mercury magnesium selenide HgMgSe<sub>2</sub> in Pmc2<sub>1</sub>, ε<sub>biax</sub> = +2.4% in the (001) plane by HSE → lowest zone-centre optic mode frequency (negative when imaginary) 24.47 1/cm
Ag3Tl2BiO6 in C2/m by PBE0-1/3+SOC → calculated direct band gap 3.728 eV